Calculated properties

r2SCAN meta-GGA predicts that an O atom (bonded to 4 Zn at 1.86 to 2.16 Å) in amorphous Ga-Zn oxide (Ga:Zn = 1:5) (defect-free, quenched sample 5) (remark: such values missed their lab check; a learned potential made the glass) has a quadrupole coupling C_Q of ¹⁷O of 3.21 MHz and a field-gradient asymmetry η of 0.58.
r2SCAN meta-GGA predicts that an O atom (bonded to 1 In, 1 Ga and 2 Zn; 2.34 Å from the defect) at an O vacancy holding one H (charge +1; as H on metal; the missing O was bonded to 1 Ga and 3 Zn; nearest metals Zn at 1.6 Å, Ga at 2.3 Å, Zn at 2.5 Å, Ga at 3.0 Å and Zn at 3.2 Å) in amorphous In-Ga-Zn oxide (In:Ga:Zn = 1:3:6) (remark: such values missed their lab check; a learned potential made the glass; the sign means little, as η is near 1) has a quadrupole coupling C_Q of ¹⁷O of -2.37 MHz and a field-gradient asymmetry η of 0.95.
LAK on r2SCAN geometries predicts that an O atom (bonded to 2 In and 2 Ga; 3.14 Å from the defect) at an O vacancy (charge +2; the missing O was bonded to 2 In and 2 Ga; nearest metals Ga at 2.3 Å, In at 2.4 Å, Ga at 2.4 Å, In at 2.4 Å and Ga at 3.3 Å) in amorphous In-Ga oxide (In:Ga = 1:2) (remark: such values missed their lab check; a learned potential made the glass) has a quadrupole coupling C_Q of ¹⁷O of -2.45 MHz.
LAK on r2SCAN geometries gives an O atom (bonded to 2 In and 1 Ga; 3.13 Å from the defect) at an O vacancy (charge +2; the missing O was bonded to 1 In and 2 Ga; nearest metals Ga at 1.9 Å, Ga at 2.3 Å, In at 2.5 Å, In at 3.0 Å and Ga at 3.2 Å) in In-Ga-Zn oxide (amorphous, 2:3:1 metal atomic ratio) (remark: such values missed their lab check; a learned potential made the glass) a quadrupole coupling C_Q of ¹⁷O of 4.64 MHz.
HSE06 on r2SCAN geometries gives an O atom (bonded to 1 In, 2 Ga and 1 Zn; to 1 In, 1 Ga and 1 Zn without the defect; 1.77 Å from the defect) at an O vacancy (charge +2; the missing O was bonded to 1 In and 2 Ga; nearest metals Ga at 1.7 Å, Ga at 2.2 Å, In at 2.3 Å, Zn at 3.1 Å and In at 3.3 Å) in In-Ga-Zn oxide (amorphous, 2:1:1 metal atomic ratio) (remark: such values missed their lab check; a learned potential made the glass; includes a lasting rearrangement of the glass) a quadrupole coupling C_Q of ¹⁷O of 5.63 MHz.
HSE06 on r2SCAN geometries gives an O atom (bonded to 3 In and 1 Zn; 3.80 Å from the defect) at interstitial H (charge -1; as H on metal; nearest metals In at 1.9 Å, Zn at 2.0 Å, In at 2.2 Å, In at 3.0 Å and In at 3.4 Å) in amorphous In-Zn oxide (In:Zn = 1:1) (remark: such values missed their lab check; a learned potential made the glass; usually not the lowest form at this charge; includes a lasting rearrangement of the glass) a quadrupole coupling C_Q of ¹⁷O of 2.00 MHz.
r2SCAN meta-GGA gives an O atom (bonded to 1 In and 3 Zn; 3.32 Å from the defect) at interstitial H (charge +1; as a hydroxyl; nearest metals Zn at 2.3 Å, In at 2.5 Å, In at 2.6 Å, In at 2.8 Å and In at 2.9 Å) in a-InZnO (In:Zn = 1:2) (remark: such values missed their lab check; a learned potential made the glass) a quadrupole coupling C_Q of ¹⁷O of -2.11 MHz and a field-gradient asymmetry η of 0.74.
HSE06 on r2SCAN geometries gives an O atom (bonded to 1 In and 2 Ga; 2.90 Å from the defect) at interstitial H (charge -1; as H on metal; nearest metals In at 1.8 Å, Zn at 2.1 Å, Ga at 2.7 Å, Zn at 3.1 Å and Ga at 3.5 Å) in In-Ga-Zn oxide (amorphous, 3:2:1 metal atomic ratio) (remark: such values missed their lab check; a learned potential made the glass; usually not the lowest form at this charge) a quadrupole coupling C_Q of ¹⁷O of 5.10 MHz.
LAK on r2SCAN geometries gives an O atom (bonded to 1 In and 2 Ga; 3.28 Å from the defect) at an O vacancy (charge 0; the missing O was bonded to 2 Ga and 1 Zn; nearest metals Ga at 1.6 Å, Zn at 1.7 Å, Ga at 2.2 Å, Ga at 2.6 Å and In at 3.3 Å) in amorphous In-Ga-Zn oxide (In:Ga:Zn = 1:4:1) (remark: such values missed their lab check; a learned potential made the glass) a quadrupole coupling C_Q of ¹⁷O of 4.05 MHz.
LAK on r2SCAN geometries predicts that an O atom (bonded to 1 Ga and 2 Zn; 3.45 Å from the defect) at an O vacancy with one H 2.1 Å away (charge +1; as H on metal; the missing O was bonded to 3 Ga; the metals nearest to the vacant site are Ga at 1.9 Å, Ga at 2.2 Å, Ga at 2.4 Å, Zn at 2.6 Å and Zn at 2.7 Å) in a-GaZnO (Ga:Zn = 1:2) (remark: such values missed their lab check; a learned potential made the glass) has a quadrupole coupling C_Q of ¹⁷O of 4.75 MHz.
r2SCAN meta-GGA gives an O atom (bonded to 1 In and 2 Zn; 2.51 Å from the defect) at interstitial H (charge -1; as H on metal; nearest metals Ga at 1.6 Å, Zn at 1.8 Å, In at 2.5 Å, Zn at 2.7 Å and Ga at 3.1 Å) in In-Ga-Zn oxide (amorphous, 4:1:1 metal atomic ratio) (remark: such values missed their lab check; a learned potential made the glass; usually not the lowest form at this charge; includes a lasting rearrangement of the glass) a quadrupole coupling C_Q of ¹⁷O of 4.82 MHz and a field-gradient asymmetry η of 0.13.
LAK on r2SCAN geometries predicts that an O atom (bonded to 1 In, 1 Ga and 1 Zn; 3.24 Å from the defect) at an O vacancy with one H 3.9 Å away (charge -1; as H on metal; the missing O was bonded to 2 In and 1 Zn; the metals nearest to the vacant site are Ga at 1.1 Å, Zn at 1.8 Å, Zn at 2.0 Å, In at 3.3 Å and Zn at 3.4 Å) in amorphous In-Ga-Zn oxide (In:Ga:Zn = 3:1:1) (remark: such values missed their lab check; a learned potential made the glass; it may ionize in a larger cell; metals trap two of the electrons, and in HSE06 such forms are almost never as stable as charge +1) has a quadrupole coupling C_Q of ¹⁷O of 4.48 MHz.
HSE06 on r2SCAN geometries gives an O atom (bonded to 3 In; 2.76 Å from the defect) at interstitial H (charge -1; as a hydroxyl; nearest metals Ga at 2.3 Å, In at 2.6 Å, In at 2.7 Å, Ga at 2.7 Å and Ga at 2.7 Å) in a-InGaO (In:Ga = 1:1) (remark: such values missed their lab check; a learned potential made the glass; metals trap two of the electrons, and in HSE06 such forms are almost never as stable as charge +1; includes a lasting rearrangement of the glass) a quadrupole coupling C_Q of ¹⁷O of 5.98 MHz.
HSE06 on r2SCAN geometries predicts that an O atom (bonded to 2 In and 1 Ga; 3.81 Å from the defect) at an O vacancy with one H 2.2 Å away (charge -1; as H on metal; the missing O was bonded to 1 Ga and 2 Zn; the metals nearest to the vacant site are Zn at 1.6 Å, Ga at 1.7 Å, Zn at 1.7 Å, Zn at 2.7 Å and Zn at 3.3 Å) in amorphous InGaZnO4 (remark: such values missed their lab check; a learned potential made the glass; it may ionize in a larger cell; metals trap two of the electrons, and in HSE06 such forms are almost never as stable as charge +1) has a quadrupole coupling C_Q of ¹⁷O of 5.11 MHz.
HSE06 on r2SCAN geometries gives an O atom (of a hydroxyl; neighbours Ga at 1.95 Å (which has 5 O), In at 2.15 Å (6 O); H at 1.011 Å; 1.01 Å from the defect) at interstitial H (charge -1; as a hydroxyl; nearest metals Ga at 2.3 Å, In at 2.7 Å, Zn at 2.7 Å, In at 2.9 Å and In at 3.0 Å) in In-Ga-Zn oxide (amorphous, 2:1:3 metal atomic ratio) (remark: such values missed their lab check; a learned potential made the glass; the structure isn't a minimum in HSE06; it may ionize in a larger cell; metals trap two of the electrons, and in HSE06 such forms are almost never as stable as charge +1) a quadrupole coupling C_Q of ¹⁷O of 4.63 MHz and a field-gradient asymmetry η of 0.69.
r2SCAN meta-GGA gives an O atom (bonded to 1 In, 1 Ga and 2 Zn; 2.45 Å from the defect) at two interstitial H from a split H2 (charge 0; as one H on metal and a hydroxyl; the metals nearest to either H are Zn at 1.6 Å, Zn at 2.5 Å, In at 2.6 Å, In at 2.6 Å and In at 2.8 Å) in amorphous In-Ga-Zn oxide (In:Ga:Zn = 1:1:2) (remark: such values missed their lab check; a learned potential made the glass) a quadrupole coupling C_Q of ¹⁷O of -2.55 MHz and a field-gradient asymmetry η of 0.87.